Calculated properties

- AuNiPdSn (P3m1, trigonal): GGA-PBE (remark: doubtful) electronic density of states near the Fermi level (within about 0.2 eV) 0.566 states/eV per atom
- ZrTiPdSi3 (Amm2, orthorhombic), constrained to the ZrTiNiSi3 lattice: GGA-PBE electronic density of states near the Fermi level (within about 0.2 eV) 0.684 states/eV per atom
- CoNiGeSi (Pm, monoclinic): GGA-PBE electronic density of states near the Fermi level (within about 0.2 eV) 0.363 states/eV per atom
- Ir2GaSb (P-6m2, hexagonal): GGA-PBE electronic density of states near the Fermi level (within about 0.2 eV) 0.397 states/eV per atom, Fermi-surface average of v_F 7.352 10⁵ m/s